Computed values

| Crystal | Symmetry | System | Method | Remark | Result | observed |
|---|---|---|---|---|---|---|
| Cu2P (copper phosphide) | Fm-3m | - | r2SCAN+rVV10 | - | net magnetic moment 0.00 μB/atom | - |
| Zn9Ti3V4N16 (zinc titanium vanadium nitride) | P-4 | - | r²SCAN | - | density 5.19 g/cm³; energy above competing phases 50 meV/atom; cohesive energy 4.61 eV/atom; states at Fermi level 0.25 per eV per atom | - |
| FrNdPo2 | P63/mmc | - | r2SCAN+rVV10 | - | shear modulus 14.8 GPa; Young's modulus 37.3 GPa | - |
| BaLa3As3S | P3m1 | - | r²SCAN | - | net magnetic moment 0.00 μB/atom | - |
| Ga2MoO6 | Pbcn | - | r2SCAN+rVV10 | - | volume 10.3 Å³/atom | - |
| Na3In2 | P4132 | - | r²SCAN | - | formation energy -0.19 eV/atom | - |
| Na4RuO5 (sodium ruthenium oxide) | C2 | - | r²SCAN | - | density 3.59 g/cm³; cohesive energy 3.99 eV/atom | - |
| V-Pt-Al compound VPt2Al3 | R-3m | - | r²SCAN | - | volume 15.3 Å³/atom | - |
| Mn4Co8Ge3P | I4/mmm | - | r²SCAN | - | formation energy -0.30 eV/atom | - |
| Bi2ZrO5 (bismuth zirconium oxide) | C2 | - | r2SCAN+rVV10 | - | density 7.98 g/cm³; energy above competing phases 36 meV/atom; cohesive energy 5.40 eV/atom | - |
| ZnBeBPN4 | I-4 | - | r²SCAN | - | density 4.41 g/cm³; energy above competing phases 123 meV/atom; cohesive energy 5.12 eV/atom | - |
| LiAl(CO3)2 | R-3 | - | the RPA on formation and cohesion (on r2SCAN's orbitals) | - | formation energy by the RPA -2.12 eV per atom; cohesive energy by the RPA 5.48 eV per atom | - |
| BiPtRhIrO6 | P2/m | - | r²SCAN | - | formation energy -0.93 eV/atom | - |
| Fe9V3O16 (iron vanadium oxide) | P1 | - | r2SCAN+U | the magnetic order is undecided | net magnetic moment 0.75 μB/atom | - |
| ordered In0.375Ga0.125Al0.5As | P-42m | - | r²SCAN | - | density 4.69 g/cm³; energy above competing phases 14 meV/atom; cohesive energy 3.46 eV/atom | - |
| La3FeAl2O9 | P-3c1 | - | r2SCAN+U | - | theoretical least direct gap 2.77 eV | - |
| Hf3Fe2CuSn3 | P-62m | - | PBEsol | - | shear modulus 66 GPa; Young's modulus 170 GPa | - |
| alpha-KAlH4 | - | - | r²SCAN | - | density 1.28 g/cm³; cohesive energy 2.57 eV/atom | density 1.24 g/cm³ |
| BaCuGaP2 (barium copper gallium phosphide) | P2_1/c | - | r²SCAN | - | density 5.19 g/cm³; energy above competing phases 54 meV/atom; cohesive energy 3.81 eV/atom | - |
| InTaN | P-3 | - | r²SCAN | - | density 10.59 g/cm³; energy above competing phases 138 meV/atom; cohesive energy 5.82 eV/atom; states at Fermi level 0.33 per eV per atom | - |
| Nd2Zr3N3 (neodymium zirconium nitride) | C2/m | - | r²SCAN | - | density 7.28 g/cm³; energy above competing phases 65 meV/atom; states at Fermi level 0.54 per eV per atom | - |
| Ca3Pm3Tl2ON | R3m | (01-12) surface | r2SCAN+rVV10 | - | surface energy 1.09 J/m2 | - |
| Ta5WAs3 (tantalum tungsten arsenide) | Pnnm | - | r²SCAN | - | formation energy -0.35 eV/atom | - |
| Ru5B2 | P-6m2 | - | r²SCAN | - | volume 11.6 Å³/atom | - |
| Bi2SnO6 (bismuth tin oxide) | P-1 | - | HSE06 | - | theoretical least direct gap 2.09 eV | - |
| LaCu2Au4 | P21/c | - | r²SCAN | - | formation energy -0.44 eV/atom | - |
| La2YS5 | P21/m | no spin | r2SCAN+rVV10 | - | volume 23.8 Å³/atom | - |
| Tl2BaGeTe4 | P-42_1c | - | r²SCAN | - | shear modulus 8 GPa; Young's modulus 20 GPa | - |
| Ba2GeTe2Se2 | Pnma | - | r2SCAN+rVV10 | - | net magnetic moment 0.00 μB/atom | - |
| AgGa2As | P3 | - | r2SCAN+rVV10 | - | net magnetic moment 0.00 μB/atom | - |
| GeSeS | P2_1/c | - | r2SCAN+rVV10 | - | theoretical least direct gap 2.08 eV | - |
| Cu3(PO4)2 | P2_1/c | - | a test of r2SCAN's magnetic order (no splitting calculated) | - | mean altermagnetic splitting in HSE06 0.000 eV | - |